Calculated properties

AgCu2Ti2 (R3m) by vdW-DF-cx (remark: doubtful: it includes the strain energy of another functional's geometry) -> formation energy 0.13 eV/atom
PbCdTe2 (Cm) by AM05 (remark: doubtful: it includes the strain energy of another functional's geometry) -> formation energy -0.27 eV/atom
HgFeV3O10 (C2/m) by PBE+U -> formation energy -1.89 eV/atom
MoWS4 (Cm) by PBE+D3(BJ) -> formation energy -0.99 eV/atom
Ba2CaMoO6 (Fm-3m) by GGA-PBE -> formation energy -2.70 eV/atom
SnSi3CGe3 (R3m) by r²SCAN -> formation energy 0.29 eV/atom
Ba2Hf2As3Br3 (P-6m2) by PET-OMat-S (machine-learned potential) -> formation energy -1.22 eV/atom
Zn5S4Se (R3m) by r²SCAN (remark: doubtful: it includes the strain energy of another functional's geometry) -> formation energy -0.95 eV/atom
Mg2Zn2S3Se (Pm) by r2SCAN+D3(BJ) (remark: doubtful: it includes the strain energy of another functional's geometry) -> formation energy -1.27 eV/atom
TiW2Se6 (R-3) by PET-MAD-S 1.6 (machine-learned potential) (remark: doubtful: it includes the strain energy of another functional's geometry) -> formation energy -0.66 eV/atom
W2MoHfS8 (P3m1) by PBE+D3(BJ) -> formation energy -1.05 eV/atom
Al4C2TeSe (R3m) by PET-OMAD-S (machine-learned potential) -> formation energy -0.10 eV/atom